Calculated properties

| Formula | Symmetry | System | Functional | Remark | Result |
|---|---|---|---|---|---|
| ZrRuCoSi2 | #119 | - | PET-OMat-S (machine-learned potential) | - | lowest optical phonon at the zone centre (negative if imaginary) 123.6 cm⁻¹ |
| YHF2 | #123 | - | SevenNet-l3i5 (machine-learned potential) | - | lowest optical phonon at the zone centre (negative if imaginary) 64.57 cm⁻¹ |
| L10 TiGa | #123 | - | PET-OMat-S (machine-learned potential) | - | lowest optical phonon at the zone centre (negative if imaginary) 188.9 cm⁻¹ |
| SrGa2 | #191 | -0.8% strain applied along the [1-100] axis | PET-OMAD-S (machine-learned potential) | - | lowest optical phonon at the zone centre (negative if imaginary) 80.96 cm⁻¹ |
| In5PAs4 | #82 | (001) in-plane biaxial strain of -1% | SevenNet-0 (machine-learned potential) | - | lowest optical phonon at the zone centre (negative if imaginary) 59.88 cm⁻¹ |
| Fe2Co3Ag3 | Pmmm | - | MACE-MPA-0 (machine-learned potential) | - | lowest optical phonon at the zone centre (negative if imaginary) 91.36 cm⁻¹ |
| Ca2HfZrO6 | #123 | - | DFT-PBEsol | - | lowest optical phonon at the zone centre (negative if imaginary) -169.9 cm⁻¹; mean electronic relative permittivity 4.580; long-wavelength refractive index (mean over directions) 2.140; birefringence (extraordinary less ordinary index) -0.002 |
| In4PAsSb2 | #82 | - | MACE-MPA-0 (machine-learned potential) | - | lowest optical phonon at the zone centre (negative if imaginary) 45.80 cm⁻¹ |
| Mg2CdZn3O6 | #8 | -0.75% strain applied along the [001] axis | DFT-PBEsol | - | lowest optical phonon at the zone centre (negative if imaginary) 59.99 cm⁻¹ |
| SrCaCo2O5 | #47 | - | MACE-MPA-0 (machine-learned potential) | - | lowest optical phonon at the zone centre (negative if imaginary) -62.41 cm⁻¹ |
| V2SeS | #187 | - | PET-OMat-S (machine-learned potential) | - | lowest optical phonon at the zone centre (negative if imaginary) 194.9 cm⁻¹ |
| CdHgTe2 | #115 | (100) plane strained biaxially by +2%, remaining dimensions unchanged | DFT-PBEsol | - | lowest optical phonon at the zone centre (negative if imaginary) 26.59 cm⁻¹ |
| ZrTi3S8 | P-4m2 | - | GFN1-xTB (tight binding) | doubtful: it relaxed to a cell whose proportions differ from the given one's by over 8% | lowest optical phonon at the zone centre (negative if imaginary) -93.62 cm⁻¹ |
| HfSnO4 | #65 | (001) in-plane biaxial strain of +1% | DFT-PBEsol | - | lowest optical phonon at the zone centre (negative if imaginary) 119.9 cm⁻¹; mean electronic relative permittivity 4.537; long-wavelength refractive index (mean over directions) 2.130 |
| Pb2SSe | #10 | - | DFT-PBEsol | - | lowest optical phonon at the zone centre (negative if imaginary) 33.72 cm⁻¹ |
| C40 MoSi2 | - | +1.6% strain applied along the [1-100] axis | PET-OMAD-S (machine-learned potential) | - | lowest optical phonon at the zone centre (negative if imaginary) 182.0 cm⁻¹ |
| K2SbNbO6 | #225 | - | MACE-MPA-0 (machine-learned potential) | - | lowest optical phonon at the zone centre (negative if imaginary) 138.3 cm⁻¹ |
| Sc2TiN2O2 | #187 | - | MACE-MPA-0 (machine-learned potential) | - | lowest optical phonon at the zone centre (negative if imaginary) -159.2 cm⁻¹ |
| Hf3Zr3Si2O16 | #5 | - | MACE-MPA-0+D3(BJ) (machine-learned potential) | - | lowest optical phonon at the zone centre (negative if imaginary) 81.44 cm⁻¹ |
| Ta3IrO8 | #10 | - | PET-OMat-S (machine-learned potential) | - | lowest optical phonon at the zone centre (negative if imaginary) 62.93 cm⁻¹ |
| Ti3MoAl8 | #44 | - | MACE-MPA-0 (machine-learned potential) | - | lowest optical phonon at the zone centre (negative if imaginary) 101.7 cm⁻¹ |
| InGaSeTe | #160 | (0001) in-plane biaxial strain of -1% | PBE+D3(BJ) | - | lowest optical phonon at the zone centre (negative if imaginary) 42.63 cm⁻¹ |
| Mg2SnGeO6 | #146 | - | SevenNet-l3i5 (machine-learned potential) | - | lowest optical phonon at the zone centre (negative if imaginary) 161.0 cm⁻¹ |
| Sc3AlN4 | #215 | - | DFT-r2SCAN | - | lowest optical phonon at the zone centre (negative if imaginary) 228.6 cm⁻¹ |